crystal & case & method & remark & result \\
\hline
surface reaction CHC(CF3)O_ads → CC(CF3)O_ads + H_ads on single-crystal Rh(211) & - & rev-vdW-DF2 & this method missed its lab check & activation energy from the adsorbed reactant 0.09 eV \\
dissociation of adsorbed CH3O into adsorbed HCHO and H on the N/Ti-terminated TiN(100) surface & - & rev-vdW-DF2 & this method missed its lab check & activation energy from the adsorbed reactant 1.69 eV \\
CH3N(ads) → CH2N(ads) + H(ads) on Si-terminated TaSi2(10-12) & - & rev-vdW-DF2 & this method missed its lab check; the surface itself rearranges & activation energy from the adsorbed reactant 1.04 eV \\
reaction CF3C(O)2CHC(CF3)O* → hfac* + O* on Ir(211) & hfac: hexafluoroacetylacetonate & r²SCAN+rVV10//rev-vdW-DF2 & the same calculation in rev-vdW-DF2 missed its lab check & activation energy from the adsorbed reactant 0.95 eV \\
surface reaction CHOH_ads → HCO_ads + H_ads on single-crystal Ru(0001) & - & optB88-vdW//rev-vdW-DF2 & the same calculation in rev-vdW-DF2 missed its lab check & activation energy from the adsorbed reactant 0.77 eV \\
the reaction cyclo[CH(SiCl2)CHCHCHCH]* → (Cp)* + SiCl2* on Ni-terminated δ-Ni2Si(100) (axes b < a < c) & - & rev-vdW-DF2 & this method missed its lab check & activation energy from the adsorbed reactant 1.32 eV \\
the reaction NH* → H* + N* on Al/Sc-terminated Al3Sc(111) & - & optB88-vdW//rev-vdW-DF2 & the same calculation in rev-vdW-DF2 missed its lab check & activation energy from the adsorbed reactant 1.71 eV \\
SiH3F(ads) → SiH3(ads) + F(ads) on Si-terminated NiSi2(111) & - & rev-vdW-DF2 & this method missed its lab check & activation energy from the adsorbed reactant 0.91 eV; TS energy vs. gas-phase reactant 0.66 eV \\